Computed values

TaTiSi2 (space group R-3m), biaxial ε∥ = -2%, (0001) plane / DFT (r2SCAN) / DOS within ~0.2 eV of EF: 0.543 states/eV per atom / ⟨vF⟩: 4.532 10⁵ m/s
ordered VS0.5Se1.5 (space group P3m1), biaxial ε∥ = -1%, (0001) plane / DFT-PBE / DOS within ~0.2 eV of EF: 0.441 states/eV per atom / spin polarisation of the electronic states near the Fermi level: -17.65 % / largest local magnetic moment (spin contribution): 0.745 μB
Ti2HfCN2 (space group Imm2), uniaxial ε_[100] = +1%, ε⊥ = 0 / DFT-PBE / DOS within ~0.2 eV of EF: 0.367 states/eV per atom
Zr3Al (space group Pm-3n) / AM05 / DOS within ~0.2 eV of EF: 1.140 states/eV per atom
MoNbN2 (space group P-6m2) / DFT-PBEsol / DOS within ~0.2 eV of EF: 0.441 states/eV per atom / ⟨vF⟩: 4.042 10⁵ m/s
GeSe (germanium selenide) (space group F-43m) / rev-vdW-DF2 / DOS within ~0.2 eV of EF: 0.200 states/eV per atom / ⟨vF⟩: 3.632 10⁵ m/s / relative energy E_rel (reference: Pnma structure): 301.6 meV per atom
Ti2CSn MAX phase (space group P63/mmc) / DFT-PBE / DOS within ~0.2 eV of EF: 0.453 states/eV per atom
NiAl (nickel monoaluminide) (space group R-3m) / DFT-PBEsol / DOS within ~0.2 eV of EF: 0.387 states/eV per atom / ⟨vF⟩: 6.471 10⁵ m/s
GaTa (space group Cmmm) / DFT-PBEsol / DOS within ~0.2 eV of EF: 0.389 states/eV per atom / ⟨vF⟩: 5.719 10⁵ m/s
In2CuSn (space group C2/m) / r2SCAN+D3(BJ) / DOS within ~0.2 eV of EF: 0.367 states/eV per atom / ⟨vF⟩: 11.71 10⁵ m/s
ordered Ba0.5Sr0.5PtAs (space group P-3m1), -3% uniaxial deformation along [11-20] / DFT-PBEsol / DOS within ~0.2 eV of EF: 0.625 states/eV per atom / elastic strain energy: 7.053 meV per atom / uniaxial stress (+ tensile, − compressive): -2.855 GPa
SrAl2SnO6 (space group P4/mmm) / DFT-PBE / DOS within ~0.2 eV of EF: 0.234 states/eV per atom
MoGeSi (space group P4/mmm), biaxial ε∥ = +1.5%, (001) plane / WC / DOS within ~0.2 eV of EF: 0.136 states/eV per atom
TiPtSe2Te2 (space group P-3m1), at 3 GPa / rev-vdW-DF2 / DOS within ~0.2 eV of EF: 0.597 states/eV per atom / spin polarisation of the electronic states near the Fermi level: 35.12 % / largest local magnetic moment (spin contribution): 0.264 μB
Ti2CS (space group P63/mmc) / DFT-PBEsol (remark: doubtful) / DOS within ~0.2 eV of EF: 0.255 states/eV per atom
RhAl2 (space group Fm-3m) / DFT (r2SCAN) / DOS within ~0.2 eV of EF: 0.460 states/eV per atom / ⟨vF⟩: 8.386 10⁵ m/s
Nb5CN4 (space group R-3m), at 5 GPa / DFT (r2SCAN) / DOS within ~0.2 eV of EF: 0.395 states/eV per atom
Ga4N (space group P-43m) / rSCAN / DOS within ~0.2 eV of EF: 0.473 states/eV per atom
VNbCN (space group P3m1) / DFT-PBEsol / DOS within ~0.2 eV of EF: 0.647 states/eV per atom / ⟨vF⟩: 2.816 10⁵ m/s
VWSe4, 2D slab, in the MoWSe4 lattice / WC / DOS within ~0.2 eV of EF: 0.618 states/eV per atom / largest local magnetic moment (spin contribution): 0.356 μB
MgCuZn2O4 (space group P3m1), in the MgCdZn2O4 lattice / WC / DOS within ~0.2 eV of EF: 0.441 states/eV per atom / spin polarisation of the electronic states near the Fermi level: -46.60 % / largest local magnetic moment (spin contribution): 0.325 μB
MnFeNi (space group I4mm), +1.5% biaxial strain in the (001) plane, other dimensions held / DFT-PBEsol (remark: doubtful) / DOS within ~0.2 eV of EF: 1.261 states/eV per atom / ⟨vF⟩: 2.553 10⁵ m/s / spin polarisation of the electronic states near the Fermi level: -15.46 % / largest local magnetic moment (spin contribution): 1.806 μB / elastic strain energy: 6.997 meV per atom / direction-averaged in-plane stress σip (positive for tension): 6.840 GPa
AuBiSe2 (space group P3m1) / DFT-PBEsol / DOS within ~0.2 eV of EF: 0.259 states/eV per atom / ⟨vF⟩: 4.457 10⁵ m/s
ordered MnSe0.5Te0.5 (space group P-6m2), biaxial ε∥ = +1%, (11-20) plane / BLYP (remark: doubtful) / DOS within ~0.2 eV of EF: 0.101 states/eV per atom
SiC (silicon carbide) (space group P63/mmc) / revPBE / DOS within ~0.2 eV of EF: 0.119 states/eV per atom / relative energy E_rel (reference: P3m1 structure): 793.0 meV per atom
PtCo2Ge6 (space group Immm) / DFT-PBE / DOS within ~0.2 eV of EF: 0.348 states/eV per atom
Co3Cu3Sn2 (space group Pmm2), uniaxial ε_[010] = -2.25%, ε⊥ = 0 / DFT-PBEsol / DOS within ~0.2 eV of EF: 0.889 states/eV per atom / spin polarisation of the electronic states near the Fermi level: -39.86 % / largest local magnetic moment (spin contribution): 0.864 μB / elastic strain energy: 5.562 meV per atom / uniaxial stress (+ tensile, − compressive): -6.148 GPa
Li2Zn2GaSb (space group R3m) / vdW-DF / DOS within ~0.2 eV of EF: 0.234 states/eV per atom
Sn2AsI (space group Pmc21), uniaxial ε_[001] = -2.4%, ε⊥ = 0 / DFT (LDA) / DOS within ~0.2 eV of EF: 0.224 states/eV per atom
InGaPSb (space group Pm) / LAK / DOS within ~0.2 eV of EF: 0.029 states/eV per atom
AuCuV2Se4 (space group P-6m2), pressure: 15 GPa / DFT-PBE / DOS within ~0.2 eV of EF: 0.397 states/eV per atom
Si2GeSn (space group P3m1) / DFT (LDA) / DOS within ~0.2 eV of EF: 0.121 states/eV per atom